DFT results

With HSE06 on r²SCAN+rVV10 geometries, we obtain for a free-standing (111) film of 2 cation layers cut from polar orthorhombic (Pca21) ZrO2 (polar axis c, with 4 H2O taken up on each face per 46 Å² cell) (remark: not checked against measurements; some molecules are loosely bound and turn easily; sensitive to the arrangement of H; the k-mesh can miss a band edge) an electron affinity (from the bulk band edge, polarization's positive face) of 0.99 eV and an electron affinity (from the bulk band edge, polarization's negative face) of 1.37 eV.
Calculations on a free-standing (110) film of 8 cation layers cut from polar orthorhombic (Pca21) HfO2 (polar axis c, with 1 × (O replaced by NH) on each face per 36 Å² cell) with HSE06 on r²SCAN+rVV10 geometries (remark: not checked against measurements; sensitive to the arrangement of H; the k-mesh can miss a band edge) yield an electron affinity (from the bulk band edge, mean of both faces) of 0.64 eV.
Calculations on a free-standing (010) slab of polar orthorhombic (Pca21) Hf0.5Zr0.5O2 with 5 cation layers (P ∥ c, alternating Hf/Zr planes, unpassivated) with r²SCAN+rVV10 (remark: not checked against measurements; the k-mesh can miss a band edge) yield an electron affinity (from the bulk band edge, face with the higher vacuum level) of 3.48 eV and an electron affinity (from the bulk band edge, face with the lower vacuum level) of 3.17 eV.